[HSE] GdNi2 (Fd-3m), La substituting for Gd, 1 in 8: density of states within about 0.4 eV of the Fermi energy = 0.439 states/eV per atom, electron spin polarization in an energy window around E_F = 38.74 %, total magnetic moment per cell = 48.74 μB, maximum local spin moment = 7.418 μB
[vdW-DF3-opt2] tetragonal Rh₂Sr₂GeSi (P4mm): density of states within about 0.4 eV of the Fermi energy = 0.535 states/eV per atom